First-principles data

When the gas-phase ion-pair formation e⁻ + Zr(NMe2)2(OH)2 → Zr(NMe2)2(OH)⁺ + OH⁻ + e⁻ is calculated with B2GP-PLYP-D3(BJ)//ωB97X-D3(BJ) (remark: not checked against measurements), the thermochemical onset at 0 K is 9.14 eV.

When a free-standing (001) slab of polar orthorhombic (Pca21) HfO2 with 6 cation layers (P along c, adsorption of 1 OH⁻ on the P+ surface and 1 H⁺ on the P− surface per 26 Å²) is calculated with r2SCAN+rVV10 (remark: not checked against measurements), the vertical distance from cation layer 1 to cation layer 2, counted from the surface with positive bound charge is 2.419 Å, the vertical distance from cation layer 2 to cation layer 3, counted from the surface with positive bound charge is 2.505 Å, the vertical distance from cation layer 3 to cation layer 4, counted from the surface with positive bound charge is 2.506 Å, the vertical distance from cation layer 4 to cation layer 5, counted from the surface with positive bound charge is 2.530 Å and the vertical distance from cation layer 5 to cation layer 6, counted from the surface with positive bound charge is 2.486 Å.

When the etch step (*O)SiF3 + NH3(g) → *OH + SiF3(NH2)(g) (NH3 breaking the last Si-O back bond; once the site has reacted with 2 HF) on amorphous SiO2 with 4.1 OH per nm² (at the Si that starts bonded to F at 1.56, F at 1.57, F at 1.57 and O at 1.60 Å, whose 1.60 Å bond breaks, 1.45 nm² cell) is calculated with r2SCAN+rVV10 (remark: one patch of a glass that a learned potential made; one site of one small amorphous model; the surface is metastable, as it has a lower form; so low a frequency is only rough), the lower limit of the transition-state imaginary vibrational frequency is 199 cm⁻¹.

When the thermal ALD process for NiSi with NiCl2 as the first precursor and SiH2Cl2 as the second reactant on Ni- and Si-co-terminated NiSi(111) (doses: 10 Pa for 2 s then 100 Pa for 10 s, with 5 s purges) is calculated with a mean-field microkinetic model on optB88-vdW//rev-vdW-DF2 (worse than guessing on published processes) (remark: this model missed its lab check; growth from the precursor alone may be false; self-limited growth, off the film's composition; the amount may depend on the film's assumed reach; growth that counts as self-limited may still rise with the dose), the net Ni GPC at 300 °C is 9.4 atoms/nm² and the net Si GPC at 300 °C is 4.8 atoms/nm².